DFT results

Formula, Space group, Case, Theory, Result
Hf4Zr3CN6, Cm, "O substituting for N (site 6 of 6), 1 in 18", r2SCAN, lattice parameter a 5.597 Å; b lattice parameter 3.233 Å; c-axis lattice parameter 18.59 Å; average of the 6 shortest interatomic distances from the doping site 2.374 Å; lattice volume change on a per-atom basis 0.122 %
rhombohedral Ag₂Cu₃Al₂, R3m, -, r2SCAN, lattice parameter a 2.781 Å; c-axis lattice parameter 44.84 Å
tetragonal SrIr₂In₂(100), P4/nmm, 9.0 Å thick film, r2SCAN+rVV10, calculated band gap 0.00 eV
cubic Cs₂VBr₆, Fm3̄m, "point defect In(V), 1/4 substitution", r2SCAN, M_tot per cell 2 μB; maximum site-projected spin moment 0.877 μB